B2 rhodium aluminide (space group Pm-3m, #221), -1% uniaxial strain along [111] / DFT-PBEsol / DOS within ~0.2 eV of EF 0.256 states/eV per atom / mean carrier speed at the Fermi energy 5.297 10⁵ m/s / ħω_p (directional average) 4.927 eV / ab-plane unscreened plasma frequency 4.931 eV / bare c-axis plasma frequency ωp,c 4.918 eV / ρ0λ averaged over transport directions 16.89 10⁻¹⁶ Ω m²
Y3LuNi4Sb4 (space group P-43m, #215) / PET-OMAD-S (machine-learned potential) / polycrystalline shear modulus in the Voigt-Reuss-Hill approximation 55.96 GPa / E_VRH 140.9 GPa / highest zone-center phonon frequency of the computed cell 210.1 1/cm / energy relative to the composition-weighted average of LuNiSb and YNiSb in their F-43m forms 3.105 meV/atom / isotropic Poisson ratio (VRH) 0.259 / speed of sound (longitudinal, polycrystalline) 4.666 km s⁻¹